Computed values

DFT-r2SCAN run on tetragonal Ga4CuMn2 (I4/mmm) finished: lightness (L*) = 77, CIELAB a* = 0.00, b* value = 2, CIELAB chroma C* = 2
r2SCAN+U shifted to the HSE06 gap run on CuCr2O4 (I41/amd) finished: refractive index perpendicular to the c axis at 589 nm = 2.80, index of refraction along c at a wavelength of 589 nm = 3.29